Simulation summary

Task: estimate the r²SCAN+rVV10 result for the reaction O-H* + O-Ge(OH)3* → (O)2Ge(OH)2* + H2O (condensation; following O-H* + GeCl4 → O-GeCl3* + HCl and then O-GeCl3* + H2O → O-GeCl2(OH)* + HCl and then O-GeCl2(OH)* + H2O → O-GeCl(OH)2* + HCl and then O-GeCl(OH)2* + H2O → O-Ge(OH)3* + HCl; the grafted Ge is bonded to one O and two OH of the surface) on hydroxylated α-Al2O3(0001), with 15.3 bridging OH per nm² (1.37 nm² cell).
Answer: μ_after − μ_before for the surface in this step (per cell, outward component, without any gaseous product) -0.01 e Å

Q: What does r²SCAN give for a Ga atom (with a share of the trapped electrons; neighbours O at 1.85, 1.97, 2.06 and 2.27 Å; nearest metal Zn at 2.74 Å; 1.43 Å from the defect) at an O vacancy (charge 0; the missing O was bonded to 2 In and 1 Ga; nearest metals Ga at 1.4 Å, In at 2.0 Å, In at 2.0 Å, Ga at 3.1 Å and Zn at 3.1 Å) in low-density a-InGaZnO4 (ρ = 4.75 g/cm³) (remark: not checked against measurements; a learned potential made the glass; with the core hole its sign may differ)?
A: The initial-state ΔBE(Ga 1s) vs. the Ga mean in the defect-free film is 0.03 eV and the initial-state Ga 1s core-level shift (CLS) from the same atom's binding energy in the pristine structure is 0.06 eV.